Simulation summary

tetragonal NiPtAl2 (space group P4/mmm, No. 123) / vdW-DF2 / reflectivity at 589 nm 50.84 % / RI at 589 nm 2.257 / absorption index k at 589 nm 2.785 / RI at 193 nm 1.781 / absorption index k at 193 nm 1.991
cubic Rb2CsYF6 (space group Fm-3m, No. 225) / PBEsol / reflectivity at 589 nm 3.857 % / RI at 589 nm 1.489 / absorption index k at 589 nm 0.000 / RI at 193 nm 1.679 / absorption index k at 193 nm 0.089
tetragonal NbCu8 (space group I4/mmm, No. 139), at the lattice parameters of NbRh8 / r²SCAN / reflectivity at 589 nm 51.04 % / RI at 589 nm 3.732 / absorption index k at 589 nm 2.846 / RI at 193 nm 1.064 / absorption index k at 193 nm 2.020
orthorhombic Ru4IrPtNi2Al8 (space group Fmm2, No. 42) / v2-sregTM / reflectivity at 589 nm 48.95 % / RI at 589 nm 2.749 / absorption index k at 589 nm 2.736 / RI at 193 nm 2.411 / absorption index k at 193 nm 1.702
B2 TiRu (space group Pm-3m, No. 221) / r²SCAN / reflectivity at 589 nm 59.54 % / absorption index k at 589 nm 3.379 / RI at 193 nm 0.841
trigonal TiW2S2Se4 (space group P3m1, No. 156) / MS2 / reflectivity at 589 nm 35.34 % / RI at 589 nm 3.816 / absorption index k at 589 nm 0.642 / RI at 193 nm 1.651 / absorption index k at 193 nm 2.185
Mg4GaSn5 (space group P4/mmm), +3% uniaxial strain along [110] / MS-PBEl / reflectivity at 589 nm 74.04 % / RI at 589 nm 2.529 / absorption index k at 589 nm 5.149 / RI at 193 nm 0.204 / absorption index k at 193 nm 1.966
trigonal AcAgSeO6 (space group P312, No. 149), at the lattice parameters of AcAgTeO6 / rMS-RPBEl / reflectivity at 589 nm 22.53 % / RI at 589 nm 1.593 / absorption index k at 589 nm 1.225 / RI at 193 nm 2.065 / absorption index k at 193 nm 0.428